Simulation summary

Crystal	Space group	Theory	Average DOS within approximately ±0.2 eV of the Fermi level [states/eV per atom]
In2Al2GaN4As	Imm2	r2SCAN+D3(BJ)-ATM+SOC	0.032